Computed values

At the PET-OMAD-S (machine-learned potential) level, YScN2(110) surface in P4/mmm (film thickness 7.0 Å) shows a surface energy of 1.10 J/m2.

At the mBJ level, neutral silicon on the tin site in ordered MgSn0.5Si0.5N2 in I-4 (supercell of 40 atoms) shows a calculated widest gap near the Fermi level of 3.307 eV and a calculated gap between filled and empty levels of 3.307 eV.

At the GGA-PBE level, ordered Rb0.5K0.5Cl(11-20) surface in R-3m (film thickness 11.3 Å) (remark: doubtful: it includes the strain energy of another functional's geometry) shows a surface energy of 0.31 J/m2.

At the LDA level, a zinc atom occupying a gallium lattice site in Ge2SbGaTe5 in P3m1 (site fraction 1/4) (remark: doubtful: it includes the strain energy of another functional's geometry) shows a substitution energy of 0.09 eV.

According to HSE06@PBE, zincblende zinc oxide(110) surface (film thickness 8.2 Å) has a calculated smallest direct gap of 2.813 eV. As measured, bulk ZnO (zinc blende, F-43m) has a band gap of 3.27 eV.

At the PET-OMat-S+D3(BJ) (machine-learned potential) level, an atomically thin sheet of HfSSe in P3m1 (4 monolayers) shows a cleavage energy of 0.43 J/m2.

At the r²SCAN level, a silver atom occupying a zinc lattice site (site 2 of 2) in ordered Mg0.5Zn0.5O in R3m (site fraction 1/8) shows a calculated widest gap near the Fermi level of 1.244 eV and a calculated gap between filled and empty levels of 0.000 eV. Experimentally, Mg0.5Zn0.5O (alloy) has a band gap of 4.5 eV (film, metastable solid solution).

According to r²SCAN, In2Al2Ga4As5N3 in Pm has a volume of 18.8 Å³/atom.